{"formula": "CoSbO₄", "sg": "I4̄m2", "case": "-1.6% biaxial strain in the (100) plane", "xc": "SevenNet-l3i5 (machine-learned potential)", "energy relative to the unstrained cell [meV/atom]": 4.068, "mean in-plane stress, positive in tension [GPa]": -3.373}
{"formula": "ordered GaTe₀.₂₅Se₀.₂₅S₀.₅", "sg": "P3m1", "xc": "PBE0", "computed band gap [eV]": 1.53}
{"formula": "lanthanum scandium oxide (LaScO₃)", "sg": "P2₁/m", "xc": "MACE-MPA-0 (machine-learned potential)", "remark": "without LO-TO splitting", "highest zone-center phonon frequency [cm-1]": 581}
{"formula": "ordered AuCl₀.₅Br₀.₅", "sg": "P4/mmm", "xc": "PET-OMAD-S (machine-learned potential)", "formation energy [eV/atom]": 0.35}
{"formula": "Ni3Fe", "sg": "Fm-3m", "xc": "DFT-LDA", "remark": "doubtful", "density of states within about 0.2 eV of the Fermi level [states/eV per atom]": 1.026, "spin polarisation near the Fermi level [%]": -49.15}
{"formula": "NiPdPt₂Fe₂", "sg": "Cm", "xc": "PET-OMat-S (machine-learned potential)", "remark": "without LO-TO splitting", "highest zone-center phonon frequency [cm-1]": 254}
{"formula": "CuSn", "sg": "R-3m", "xc": "r2SCAN meta-GGA", "density [g/cm³]": 8.124, "mean distance to the nearest neighbour [Å]": 2.748, "lattice constant a [Å]": 3.291, "lattice constant c [Å]": 11.91, "mean distance from the Sn site to its 12 nearest neighbours [Å]": 3.020}
{"formula": "AuZn3", "sg": "P-6m2", "observed": "AuZn3 (Pm-3n): formation enthalpy = -93.8 kJ/mol (298 K)", "xc": "WC", "formation energy [eV/atom]": -0.08}
{"formula": "Pb₂CaLi", "sg": "F4̄3m", "case": "on the lattice of LiCaIn2", "xc": "MACE-MPA-0 (machine-learned potential)", "remark": "without LO-TO splitting", "highest zone-center phonon frequency [cm-1]": 256}
{"formula": "BiFeI", "sg": "Pmn2₁", "case": "-1.5% uniaxial strain along [001]", "xc": "DFT (PBEsol)", "longest distance from Bi to its first shell of neighbours [Å]": 2.661}
{"formula": "delta′-niobium(III) nitride", "sg": "P6₃/mmc", "xc": "DFT (PBE)", "density of states within about 0.2 eV of the Fermi level [states/eV per atom]": 0.196, "mean Fermi velocity [10⁵ m/s]": 4.844}
{"formula": "InGaAl2N4", "sg": "Cm", "case": "+2.4% uniaxial strain along [010]", "xc": "SevenNet-l3i5 (machine-learned potential)", "energy relative to the unstrained cell [meV/atom]": 4.920, "uniaxial stress, positive in tension [GPa]": 5.373}
{"formula": "Hg₂MnTe₃", "sg": "Cm", "xc": "DFT (PBE)", "largest spin moment on one atom [μB]": 4.703}
{"formula": "tetragonal PbTiO3", "sg": "P4mm", "case": "at 8 GPa", "observed": "PbTiO3 (macedonite, tetragonal, P4mm) at ambient pressure: density = 7.82 g/cm³ (natural mineral); PbTiO3 (tetragonal, P4mm) at ambient pressure: a = 3.902, c = 4.147 Å", "xc": "r2SCAN meta-GGA", "lattice constant a [Å]": 3.876, "lattice constant c [Å]": 3.962, "density [g/cm³]": 8.454, "mean distance to the nearest neighbour [Å]": 2.020, "shortest distance from O to its first shell of neighbours [Å]": 1.819, "longest distance from O to its first shell of neighbours [Å]": 1.950}
{"formula": "SnCdSe2", "sg": "P4/mmm", "xc": "DFT (PBE)", "volume [Å³/atom]": 25.6}
{"formula": "AgLi₅O₂S", "sg": "P4/mmm", "case": "-0.75% uniaxial strain along [100]", "xc": "DFT (PBEsol)", "lattice constant c [Å]": 8.138, "density [g/cm³]": 2.970, "mean distance to the nearest neighbour [Å]": 2.008, "shortest distance from Li to its first shell of neighbours [Å]": 1.906, "longest distance from Li to its first shell of neighbours [Å]": 2.046, "mean transverse strain [%]": 0.124}